Task: estimate the DD-RSH-CAM, with the vacuum from r2SCAN result for the S4Tl2Zn3(010) surface [No. 21].
Answer: depth of the valence band maximum below the vacuum level from DD-RSH-CAM 4.70 eV and electron affinity χ calculated with DD-RSH-CAM 1.93 eV